First-principles data

Calculations on the Ti–Au pair (neutral atoms, isolated) (lowest electronic state found, relative to the separated-atom limit) with scalar-relativistic ωB97M-V (remark: not checked against measurements) yield an interaction energy at a separation of 1.3 Å of 39.95 eV, an interaction energy at a separation of 1.4 Å of 25.54 eV, an interaction energy at a separation of 1.5 Å of 16.19 eV, an interaction energy at a separation of 1.6 Å of 9.997 eV, an interaction energy at a separation of 1.8 Å of 3.207 eV and an interaction energy at a separation of 2 Å of -0.049 eV.

With scalar-relativistic CCSD(T), we obtain for an isolated pair of neutral Ar and V atoms (lowest electronic state found, relative to the separate atoms) (remark: not checked against measurements) an interaction energy at a separation of 1.8 Å of 3.743 eV, an interaction energy at a separation of 2 Å of 1.732 eV, an interaction energy at a separation of 2.2 Å of 0.892 eV, an interaction energy at a separation of 2.4 Å of 0.544 eV, an interaction energy at a separation of 2.6 Å of 0.378 eV and an interaction energy at a separation of 2.8 Å of 0.270 eV.

Calculations on the Ar–Te pair (neutral atoms, isolated) (lowest electronic state found, relative to the separated-atom limit) with scalar-relativistic MP2 (remark: not checked against measurements) yield an interaction energy at a separation of 2.6 Å of 0.936 eV, an interaction energy at a separation of 2.8 Å of 0.474 eV, an interaction energy at a separation of 3 Å of 0.225 eV, an interaction energy at a separation of 3.25 Å of 0.073 eV and an interaction energy at a separation of 3.5 Å of 0.010 eV.

With scalar-relativistic LDA, we obtain for the O–Hf pair (neutral atoms, isolated) (lowest electronic state found, relative to the separated-atom limit) (remark: not checked against measurements) an interaction energy at a separation of 0.2 Å of 9069.7 eV, an interaction energy at a separation of 0.25 Å of 5528.8 eV, an interaction energy at a separation of 0.3 Å of 3585.1 eV, an interaction energy at a separation of 0.35 Å of 2393.1 eV, an interaction energy at a separation of 0.4 Å of 1641.3 eV and an interaction energy at a separation of 0.45 Å of 1159.1 eV.

With scalar-relativistic CCSD(T), we obtain for the As–Sb pair (neutral atoms, isolated) (lowest electronic state found, relative to the separated-atom limit) (remark: not checked against measurements) an interaction energy at a separation of 0.8 Å of 503.7 eV, an interaction energy at a separation of 0.9 Å of 306.8 eV, an interaction energy at a separation of 1 Å of 189.8 eV, an interaction energy at a separation of 1.1 Å of 120.2 eV, an interaction energy at a separation of 1.2 Å of 77.64 eV and an interaction energy at a separation of 1.3 Å of 50.48 eV.

With scalar-relativistic LDA, we obtain for the C–Os pair (neutral atoms, isolated) (lowest electronic state found, relative to the separated-atom limit) (remark: not checked against measurements) an interaction energy at a separation of 0.2 Å of 7199.3 eV, an interaction energy at a separation of 0.25 Å of 4400.3 eV, an interaction energy at a separation of 0.3 Å of 2870.2 eV, an interaction energy at a separation of 0.35 Å of 1933.0 eV, an interaction energy at a separation of 0.4 Å of 1334.8 eV and an interaction energy at a separation of 0.45 Å of 946.4 eV.

With scalar-relativistic Hartree-Fock, we obtain for the Ar–Ag pair (neutral atoms, isolated) (lowest electronic state found, relative to the separated-atom limit) (remark: not checked against measurements) an interaction energy at a separation of 0.25 Å of 8930.1 eV, an interaction energy at a separation of 0.3 Å of 5965.5 eV, an interaction energy at a separation of 0.35 Å of 4085.5 eV, an interaction energy at a separation of 0.4 Å of 2853.2 eV, an interaction energy at a separation of 0.45 Å of 2060.3 eV and an interaction energy at a separation of 0.5 Å of 1526.3 eV.

With scalar-relativistic Hartree-Fock, we obtain for the K–Re pair (neutral atoms, isolated) (lowest electronic state found, relative to the separated-atom limit) (remark: not checked against measurements) an interaction energy at a separation of 0.3 Å of 8186.8 eV, an interaction energy at a separation of 0.35 Å of 5475.6 eV, an interaction energy at a separation of 0.4 Å of 3772.7 eV, an interaction energy at a separation of 0.45 Å of 2648.6 eV, an interaction energy at a separation of 0.5 Å of 1904.0 eV and an interaction energy at a separation of 0.6 Å of 1056.5 eV.

With scalar-relativistic ωB97M-V, we obtain for an isolated pair of neutral Ag and W atoms (lowest electronic state found, relative to the separate atoms) (remark: not checked against measurements) an interaction energy at a separation of 0.4 Å of 7800.4 eV, an interaction energy at a separation of 0.45 Å of 5386.1 eV, an interaction energy at a separation of 0.5 Å of 3807.9 eV, an interaction energy at a separation of 0.6 Å of 2055.7 eV, an interaction energy at a separation of 0.7 Å of 1176.0 eV and an interaction energy at a separation of 0.8 Å of 685.9 eV.

With scalar-relativistic PBE0, we obtain for the Ir–Au pair (neutral atoms, isolated) (lowest electronic state found, relative to the separated-atom limit) (remark: not checked against measurements; lacks spin-orbit coupling, which matters here) an interaction energy at a separation of 2 Å of 0.956 eV, an interaction energy at a separation of 2.2 Å of -1.398 eV and an interaction energy at a separation of 2.4 Å of -2.129 eV.

With scalar-relativistic CCSD(T), we obtain for the K–Lu pair (neutral atoms, isolated) (lowest electronic state found, relative to the separated-atom limit) (remark: not checked against measurements) an interaction energy at a separation of 0.45 Å of 2509.1 eV, an interaction energy at a separation of 0.5 Å of 1787.0 eV, an interaction energy at a separation of 0.6 Å of 973.6 eV, an interaction energy at a separation of 0.7 Å of 573.7 eV, an interaction energy at a separation of 0.8 Å of 350.3 eV and an interaction energy at a separation of 0.9 Å of 218.7 eV.

With scalar-relativistic PBE0, we obtain for an isolated pair of neutral Be and Br atoms (lowest electronic state found, relative to the separate atoms) (remark: not checked against measurements) an interaction energy at a separation of 0.8 Å of 76.96 eV, an interaction energy at a separation of 0.9 Å of 50.74 eV, an interaction energy at a separation of 1 Å of 32.89 eV, an interaction energy at a separation of 1.1 Å of 20.40 eV, an interaction energy at a separation of 1.2 Å of 11.77 eV and an interaction energy at a separation of 1.3 Å of 5.917 eV.

With scalar-relativistic Hartree-Fock, we obtain for an isolated pair of neutral Si and Ta atoms (lowest electronic state found, relative to the separate atoms) (remark: not checked against measurements) an interaction energy at a separation of 0.25 Å of 9583.3 eV, an interaction energy at a separation of 0.3 Å of 6080.1 eV, an interaction energy at a separation of 0.35 Å of 4063.4 eV, an interaction energy at a separation of 0.4 Å of 2827.2 eV, an interaction energy at a separation of 0.45 Å of 2016.0 eV and an interaction energy at a separation of 0.5 Å of 1457.4 eV.

Calculations on an isolated pair of neutral O and Ar atoms (lowest electronic state found, relative to the separate atoms) with scalar-relativistic PBE0 (remark: not checked against measurements) yield an interaction energy at a separation of 0.1 Å of 10677.1 eV, an interaction energy at a separation of 0.125 Å of 7501.1 eV, an interaction energy at a separation of 0.15 Å of 5543.0 eV, an interaction energy at a separation of 0.2 Å of 3292.6 eV, an interaction energy at a separation of 0.25 Å of 2080.4 eV and an interaction energy at a separation of 0.3 Å of 1379.1 eV.

With scalar-relativistic Hartree-Fock, we obtain for an isolated pair of neutral He and Nb atoms (lowest electronic state found, relative to the separate atoms) (remark: not checked against measurements) an interaction energy at a separation of 0.07 Å of 9748.8 eV, an interaction energy at a separation of 0.1 Å of 5698.1 eV, an interaction energy at a separation of 0.125 Å of 3948.1 eV, an interaction energy at a separation of 0.15 Å of 2861.1 eV, an interaction energy at a separation of 0.2 Å of 1663.6 eV and an interaction energy at a separation of 0.25 Å of 1076.3 eV.

With scalar-relativistic PBE0, we obtain for the Ne–Xe pair (neutral atoms, isolated) (lowest electronic state found, relative to the separated-atom limit) (remark: the same calculation in r2SCAN missed its lab check on noble gases' repulsion below 80 eV) an interaction energy at a separation of 0.5 Å of 1049.2 eV, an interaction energy at a separation of 0.6 Å of 612.1 eV, an interaction energy at a separation of 0.7 Å of 382.8 eV, an interaction energy at a separation of 0.8 Å of 241.0 eV, an interaction energy at a separation of 0.9 Å of 150.6 eV and an interaction energy at a separation of 1 Å of 95.45 eV.

With scalar-relativistic ωB97M-V, we obtain for an isolated pair of neutral Se and Br atoms (lowest electronic state found, relative to the separate atoms) (remark: not checked against measurements) an interaction energy at a separation of 2.2 Å of -2.333 eV.

With scalar-relativistic r2SCAN, we obtain for an isolated pair of neutral Cr and Re atoms (lowest electronic state found, relative to the separate atoms) (remark: not checked against measurements; lacks spin-orbit coupling, which matters here) an interaction energy at a separation of 1.6 Å of 1.746 eV, an interaction energy at a separation of 1.8 Å of -0.805 eV and an interaction energy at a separation of 2 Å of -1.476 eV.

Calculations on the Zr–Cs pair (neutral atoms, isolated) (lowest electronic state found, relative to the separated-atom limit) with scalar-relativistic MP2 (remark: not checked against measurements; less sure, as one determinant describes the pair poorly) yield an interaction energy at a separation of 2.2 Å of 2.993 eV, an interaction energy at a separation of 2.4 Å of 1.358 eV and an interaction energy at a separation of 2.6 Å of 0.562 eV.

Calculations on an isolated pair of neutral Li and Xe atoms (lowest electronic state found, relative to the separate atoms) with scalar-relativistic ωB97M-V (remark: not checked against measurements) yield an interaction energy at a separation of 0.35 Å of 950.5 eV, an interaction energy at a separation of 0.4 Å of 689.9 eV, an interaction energy at a separation of 0.45 Å of 517.7 eV, an interaction energy at a separation of 0.5 Å of 396.9 eV, an interaction energy at a separation of 0.6 Å of 240.9 eV and an interaction energy at a separation of 0.7 Å of 150.5 eV.

With scalar-relativistic CCSD(T), we obtain for the Re–Hg pair (neutral atoms, isolated) (lowest electronic state found, relative to the separated-atom limit) (remark: not checked against measurements; lacks spin-orbit coupling, which matters here) an interaction energy at a separation of 2.4 Å of 1.182 eV, an interaction energy at a separation of 2.6 Å of 0.468 eV and an interaction energy at a separation of 2.8 Å of 0.154 eV.

Calculations on the Cr–Rh pair (neutral atoms, isolated) (lowest electronic state found, relative to the separated-atom limit) with scalar-relativistic CCSD(T) (remark: not checked against measurements) yield an interaction energy at a separation of 1.3 Å of 19.93 eV, an interaction energy at a separation of 1.4 Å of 10.43 eV and an interaction energy at a separation of 1.5 Å of 5.008 eV.

With scalar-relativistic LDA, we obtain for the Sc–Xe pair (neutral atoms, isolated) (lowest electronic state found, relative to the separated-atom limit) (remark: not checked against measurements) an interaction energy at a separation of 0.6 Å of 1063.4 eV, an interaction energy at a separation of 0.7 Å of 633.9 eV, an interaction energy at a separation of 0.8 Å of 405.8 eV, an interaction energy at a separation of 0.9 Å of 273.0 eV, an interaction energy at a separation of 1 Å of 187.2 eV and an interaction energy at a separation of 1.1 Å of 127.7 eV.

Calculations on an isolated pair of neutral O and Na atoms (lowest electronic state found, relative to the separate atoms) with scalar-relativistic CCSD(T) (remark: not checked against measurements) yield an interaction energy at a separation of 0.3 Å of 946.4 eV, an interaction energy at a separation of 0.35 Å of 657.0 eV, an interaction energy at a separation of 0.4 Å of 463.1 eV, an interaction energy at a separation of 0.45 Å of 331.4 eV, an interaction energy at a separation of 0.5 Å of 240.0 eV and an interaction energy at a separation of 0.6 Å of 131.4 eV.